DFT results

Calculations on SiH3Cl adsorbed on Mo(111) with RPBE//rev-vdW-DF2 (remark: the same calculation in rev-vdW-DF2 missed its lab check on binding energies; some starts fell apart, so it may be short-lived) yield an adsorption free energy in the harmonic approximation at 200 °C and 10 Pa of -0.02 eV, an adsorption free energy in the harmonic approximation at 300 °C and 10 Pa of 0.22 eV and an adsorption free energy in the harmonic approximation at 400 °C and 10 Pa of 0.46 eV.